First-principles data

| crystal | symmetry | method | remark | energy relative to the composition-weighted average of PbTe and SnTe in their Fm-3m forms [meV per atom] |
|---|---|---|---|---|
| PbSn<sub>3</sub>Te<sub>4</sub> | Pm-3m, no. 221 | r²SCAN | doubtful: it includes the strain energy of another functional's geometry | 5.786 |
| SnPb3Te4 | Pm-3m | r²SCAN | doubtful: it includes the strain energy of another functional's geometry | 5.347 |